Simulation summary

* amorphous InGaZnO4 (cooled at 270 K/ps), O atom (bonded to 2 Ga and 1 Zn; to 1 In, 2 Ga and 1 Zn without the defect; 2.79 Å from the defect) at interstitial H (charge -1; as a hydroxyl; nearest metals Zn at 2.4 Å, Ga at 2.4 Å, Ga at 2.8 Å, Ga at 3.4 Å and Ga at 3.6 Å): r2SCAN (remark: such values missed their lab check; a learned potential made the glass; metals trap two of the electrons, and in HSE06 such forms are almost never as stable as charge +1; includes a lasting rearrangement of the glass) NQCC C_Q for ¹⁷O 5.44 MHz, electric field gradient asymmetry parameter 0.38